| compound | space group | method | result |
|---|---|---|---|
| InSbSe | Cm | r2SCAN+rVV10 | rms displacement at 298 K (In, a) 0.150 Å; rms displacement at 298 K (In, b) 0.121 Å; rms displacement at 298 K (In, c) 0.126 Å; rms displacement at 298 K (Sb, a) 0.152 Å; rms displacement at 298 K (Sb, b) 0.142 Å; rms displacement at 298 K (Sb, c) 0.198 Å |
| CrSrAsO<sub>6</sub> | P312 | r2SCAN+U | rms displacement at 298 K (O, c) 0.091 Å; rms displacement at 298 K (O, perpendicular to c) 0.086 Å |
| bismuth manganese oxynitrate | P312 | r2SCAN+U+rVV10 | rms displacement at 298 K (O, c) 0.137 Å; rms displacement at 298 K (O, perpendicular to c) 0.095 Å |
| zinc orthosilicate phase II | - | r2SCAN | rms displacement at 298 K (Zn, c) 0.087 Å; rms displacement at 298 K (Zn, perpendicular to c) 0.082 Å; rms displacement at 298 K (Si, c) 0.070 Å; rms displacement at 298 K (Si, perpendicular to c) 0.067 Å; rms displacement at 298 K (O, c) 0.088 Å; rms displacement at 298 K (O, perpendicular to c) 0.083 Å |
| AlInCu<sub>2</sub>Se<sub>3</sub>S | P1 | r2SCAN | rms displacement at 298 K (Cu, a) 0.133 Å; rms displacement at 298 K (Cu, b) 0.135 Å; rms displacement at 298 K (Cu, c) 0.133 Å; rms displacement at 298 K (In, a) 0.107 Å; rms displacement at 298 K (In, b) 0.106 Å; rms displacement at 298 K (In, c) 0.105 Å |
| Ga<sub>5</sub>P<sub>3</sub>Se<sub>2</sub>S | Pmm2 | r2SCAN | rms displacement at 298 K (Ga, a) 0.093 Å; rms displacement at 298 K (Ga, b) 0.089 Å; rms displacement at 298 K (Ga, c) 0.094 Å; rms displacement at 298 K (P, a) 0.084 Å; rms displacement at 298 K (P, b) 0.083 Å; rms displacement at 298 K (P, c) 0.085 Å |
| BaAl2SiS6 | P1 | r2SCAN | rms displacement at 298 K (Ba, a) 0.141 Å; rms displacement at 298 K (Ba, b) 0.148 Å; rms displacement at 298 K (Ba, c) 0.141 Å; rms displacement at 298 K (Al, a) 0.102 Å; rms displacement at 298 K (Al, b) 0.096 Å; rms displacement at 298 K (Al, c) 0.096 Å |
| As<sub>2</sub>SO<sub>6</sub> | P2<sub>1</sub>2<sub>1</sub>2 | r2SCAN+rVV10 | rms displacement at 298 K (O, a) 0.162 Å; rms displacement at 298 K (O, b) 0.134 Å; rms displacement at 298 K (O, c) 0.169 Å |
| Zr<sub>4</sub>YO<sub>9</sub> | P1 | r2SCAN | rms displacement at 298 K (O, a) 0.075 Å; rms displacement at 298 K (O, b) 0.078 Å; rms displacement at 298 K (O, c) 0.073 Å |
| CuZnGaSe3 | Cm | r2SCAN | rms displacement at 298 K (Cu, a) 0.127 Å; rms displacement at 298 K (Cu, b) 0.125 Å; rms displacement at 298 K (Cu, c) 0.131 Å; rms displacement at 298 K (Zn, a) 0.116 Å; rms displacement at 298 K (Zn, b) 0.115 Å; rms displacement at 298 K (Zn, c) 0.115 Å |
| CuGaCl4 | P-42c | r2SCAN | rms displacement at 298 K (Cu, c) 0.185 Å; rms displacement at 298 K (Cu, perpendicular to c) 0.195 Å; rms displacement at 298 K (Ga, c) 0.136 Å; rms displacement at 298 K (Ga, perpendicular to c) 0.150 Å; rms displacement at 298 K (Cl, c) 0.176 Å; rms displacement at 298 K (Cl, perpendicular to c) 0.173 Å |
| InMnCuSe<sub>3</sub> | Cm | r2SCAN+rVV10 | rms displacement at 298 K (In, a) 0.119 Å; rms displacement at 298 K (In, b) 0.118 Å; rms displacement at 298 K (In, c) 0.122 Å; rms displacement at 298 K (Se, a) 0.114 Å; rms displacement at 298 K (Se, b) 0.118 Å; rms displacement at 298 K (Se, c) 0.114 Å |